Task: estimate the DFT-r2SCAN result for CuSc2TaN4 (space group Fmm2).
Answer: calculated band gap 0.00 eV

Task: estimate the DFT-r2SCAN result for VRhGa2 intermetallic (space group P4/mmm).
Answer: calculated band gap 0.00 eV

Task: estimate the G0W0 with spin-orbit coupling result for AcInSeS (space group I-4m2).
Answer: calculated band gap 1.00 eV

Q: What does DFT-r2SCAN give for yttrium manganese aluminum silicide (YMnAlSi2) (space group P-3m1)?
A: The calculated band gap is 0.00 eV.

Task: estimate the DFT-r2SCAN result for GaNb3N6 (space group P1).
Answer: calculated band gap 0.53 eV

Q: What does DFT-r2SCAN give for SrTiCu (space group Cmcm)?
A: The calculated band gap is 0.00 eV.

Task: estimate the DFT-r2SCAN result for Sr2ZnSiS5 (space group P21).
Answer: calculated band gap 2.98 eV

Task: estimate the DFT-r2SCAN result for AgHgSiF7 (space group I212121).
Answer: calculated band gap 1.80 eV

Task: estimate the r²SCAN+U result for copper cobalt oxide (CuCo3O4) (space group C2).
Answer: calculated band gap 0.75 eV

Q: What does r²SCAN+U give for Co2GeO5 (space group C2) (no spin)?
A: The calculated band gap is 2.23 eV.

Task: estimate the DFT-r2SCAN result for LaAu3Zn5 intermetallic (space group P4/nmm).
Answer: calculated band gap 0.00 eV

Task: estimate the r²SCAN+rVV10 result for Bi2SO5 (space group Pc).
Answer: calculated band gap 1.59 eV

Task: estimate the optB86b-vdW result for SiAs2Te4 (space group R-3m).
Answer: calculated band gap 0.00 eV

Task: estimate the DFT-HSE06 result for KPb4B3N6 (space group Im-3m).
Answer: calculated band gap 0.00 eV

Task: estimate the DFT-r2SCAN result for CaMn2GeN4 (space group Cmcm).
Answer: calculated band gap 0.59 eV

Q: What does DFT-r2SCAN give for Ga6B (space group Pma2)?
A: The calculated band gap is 0.00 eV.

Task: estimate the r²SCAN+rVV10 result for MnGaAlS4 (space group P3m1).
Answer: calculated band gap 1.04 eV

Q: What does r²SCAN+U give for copper manganese tin oxide (Cu2MnSnO4) (space group P2/m)?
A: The calculated band gap is 0.62 eV.

Task: estimate the DFT-HSE06 result for lithium silver fluoride (LiAg2F6) (space group C2/c).
Answer: calculated band gap 1.98 eV

Q: What does DFT-r2SCAN give for zirconium titanium nitride (Zr2TiN4) (space group Pnma) (no spin)?
A: The calculated band gap is 0.22 eV.

Task: estimate the DFT-HSE06 result for tetragonal CaSiO3 perovskite (space group I4/mcm).
Answer: calculated band gap 5.98 eV

Task: estimate the r²SCANh result for samarium oxide (Sm2O3) (space group C2/m) (remark: 4f levels left out).
Answer: calculated band gap 5.10 eV
Experiment gives Sm2O3 (B-form, C2/m) an optical gap of 5.04 eV (film, 298 K, UV absorption edge).

Q: What does DFT-r2SCAN give for strontium copper oxide (SrCu4O3) (space group Pbcn)?
A: The calculated band gap is 1.62 eV.

Q: What does r²SCANh give for gallium aluminum nitride (GaAlN2) (space group Pmc21)?
A: The calculated band gap is 4.35 eV.